DFT results

compound  case  method  remark  result
clean Ru(0001)  reaction Ru(tmm)(CO)3 → C7H5O3Ru* + H* (by C-H scission; Ru(tmm)(CO)3 = tricarbonyl(trimethylenemethane)ruthenium) at a full inhibitor layer of pinacolborane (bound by HBpin → BC6H12O2* + ½ H2; 2.5 per nm²), 1.57 nm² cell  r2SCAN+rVV10  the inhibitors move aside, over an unknown barrier  Bader charge of the reacting Ru atom at the transition state 0.15 e; Bader charge of the reacting C atom at the transition state -0.38 e; Bader charge of the reacting H atom at the transition state -0.01 e
clean Cu(111)  reaction Ru(chd)(CO)3 → Ru(CO)3* + chd* (Ru(chd)(CO)3 = tricarbonyl(1,3-cyclohexadiene)ruthenium) at a full inhibitor layer of acetylacetone (enol) (bound by Hacac → C5H7O2* + ½ H2; 2.7 per nm²), less one molecule per cell,, 1.48 nm² cell  r2SCAN+rVV10  the inhibitors move aside, over an unknown barrier  Bader charge of the reacting Ru atom at the transition state 0.48 e
amorphous-like RuO2 layer on Ru(0001) with 3.8 surface OH per nm² (modelling Ru's native oxide)  reaction RuCp2 → C10H9Ru* + H* (by C-H scission; RuCp2 = bis(cyclopentadienyl)ruthenium), 1.57 nm² cell  r2SCAN+rVV10  one patch of a glass that a learned potential made  Bader charge of the reacting Ru atom at the transition state 1.19 e; Bader charge of the reacting O atom at the transition state -1.00 e; Bader charge of the reacting C atom at the transition state -0.37 e; Bader charge of the reacting H atom at the transition state 0.45 e